First-principles data

PET-MAD-S 1.6 (machine-learned potential) run on ordered ZnSe0.5Te0.5(11-20) surface (P3m1), slab thickness = 6.2 Å finished: surface energy = 0.34 J/m2
DFT-PBEsol run on FeNiPt2 (Pmmm) finished: lattice constant a = 2.680 Å, lattice constant b = 3.632 Å, lattice constant c = 5.388 Å, density = 15.98 g/cm³, mean distance to the nearest neighbour = 2.626 Å, shortest distance between two atoms = 2.623 Å [observed: FeNiPt2 (ferronickelplatinum, P4/mmm): density 15.39 g/cm³]
DFT-PBE run on Al (Fm-3m) finished: density of states within about 0.2 eV of the Fermi level = 0.391 states/eV per atom, mean Fermi velocity = 14.92 10⁵ m/s
DFT-PBEsol run on LaPb2Zn3 (P6/mmm) finished: calculated band gap = 0.00 eV
HSE03 run on 2H-S2Sn, two-dimensional (2D) nanosheet, 3 monolayers finished: ionization potential = 7.14 eV [observed: S2Sn (P-3m1): ionisation energy 6.54 eV]
rVV10 run on ordered InSe0.5S0.5 (R3m), two-dimensional (2D) nanosheet, 4 monolayers (remark: doubtful) finished: electron affinity = 5.41 eV
DFT-PBEsol run on Co9EuSi2 (I4_1/amd), platinum atom occupying a cobalt lattice site (12-fold site), 1-in-18 replacement finished: net spin moment of the cell = 30.18 μB, largest spin moment on one atom = 6.395 μB
PBE0@PBE run on zinc-blende SiGe (F-43m), (110) surface, 15.9 Å film, hydrogen-capped finished: calculated smallest direct gap = 2.217 eV
PET-OMAD-S (machine-learned potential) run on ordered RuGe0.5Si0.5 (P2_1) finished: lowest optical phonon at the zone centre (negative if imaginary) = 124.2 cm⁻¹
DFT-PBEsol run on MgFeF4 (Cmmm), neutral Fe vacancy, 24-atom cell, from the pure elements (remark: doubtful) finished: formation energy = 0.28 eV
PW91 run on TiW4 (C2/m) finished: formation energy = -0.08 eV/atom
DFT-PBEsol run on Ga3AlN2P2 (Cm), (010) surface, 5.3 Å film finished: electron affinity = 4.56 eV
DFT-PBEsol run on HfV3 (Cmmm) finished: formation energy = 0.18 eV/atom
DFT-PBE run on rutile MoO2(100) surface (P4_2/mnm), slab thickness = 11.5 Å finished: density of states within about 0.2 eV of the Fermi level = 0.759 states/eV per atom, spin polarisation near the Fermi level = 10.70 %, largest spin moment on one atom = 1.306 μB
HSEsol run on GeO4Ti (Cmmm), neutral vacant oxygen site (next to 2 Ge and 1 Ti), supercell of 24 atoms finished: calculated widest gap near the Fermi level = 0.931 eV, calculated gap between filled and empty levels = 0.931 eV
DFT-PBE run on Mo2NbW (Cmm2) finished: transverse speed of sound in a polycrystal = 3.037 km/s, elastic Debye temperature = 398.1 K
SCAN run on Si3Ti2Zr3 (P6_3/mcm) finished: density of states within about 0.4 eV of the Fermi level = 0.546 states/eV per atom
DFT-PBEsol run on FeB4, (010) film, about 8 Å thick, with C for the outermost B (remark: doubtful) finished: calculated band gap = 0.00 eV
SevenNet-l3i5+D3(BJ) (machine-learned potential) run on ordered Hf0.5Zr0.5O2 (I4_1/a), neutral vacant zirconium site, 24-atom cell, μi = μi(pure element) finished: formation energy = 14.38 eV
DFT-PBEsol run on LiMnPd2 (Fm-3m), neutral vacant lithium site, supercell of 32 atoms finished: density of states within about 0.4 eV of the Fermi level = 0.337 states/eV per atom, spin polarisation near the Fermi level = -4.47 %, largest spin moment on one atom = 3.777 μB
PBE+D3(BJ) run on AgI4In (P2/m), neutral vacant iodine site (next to 1 Ag and 2 In), supercell of 24 atoms finished: mean outward shift of the defect site's first shell of neighbours = 0.271 Å, largest shift of a host atom = 0.309 Å
r2SCAN+D3(BJ) run on ordered PtSe1.25Te0.75 (P3m1) finished: density of states within about 0.4 eV of the Fermi level = 0.282 states/eV per atom
DFT-PBE run on rock-salt LiBr (Fm-3m), neutral Br vacancy, 54-atom cell finished: net spin moment of the cell = 1 μB, largest spin moment on one atom = 0.012 μB
DFT (r2SCAN) run on HfSnO4 (P21/c) finished: volume = 12.3 Å³/atom